Calculated properties

| formula | symmetry | case | functional | remark | density of electronic states g(E) within roughly 0.2 eV on either side of the Fermi level [states/eV per atom] |
|---|---|---|---|---|---|
| SrAg5In | I-4m2, No. 119 | (100) facet, 10.8 Å thick film | HSE06 hybrid DFT | doubtful | 0.275 |